First-principles data

formula & system & method & remark & thermodynamically stable charge state across the entire band gap of Si [e] \\
\hline
O_i close to the Si(001)–Al2O3 boundary & 0.6 Å into the Si from interface 2, the lower (001) face of Si against Al2O3, bonded to 2 Si at charge 0, bonded to 2 Al at charge -2 & HSE06 hybrid DFT & one site in one model; shallow levels aren't counted & 0.00 \\